MoHfAl2O8 (Cm, No. 8)
functional: DFT (r2SCAN)
avg. distance from Al to its 5 NNs: 1.899 Å